At the DFT-PBEsol level, TbCo2Ni3 (space group No. 65) (+1% biaxial strain in the (100) plane) shows a longest distance from Tb to its first shell of neighbours of 3.133 Å and a strain normal to the (100) plane of -0.847 %.